Calculated properties

| crystal | case | functional | remark | energy of mixing from PbO and PbS as such sheets [meV/atom] |
|---|---|---|---|---|
| Pb₄S₃O | 2D sheet | RPBE | doubtful: the cell and its end members may not have kept one structure | 92.71 |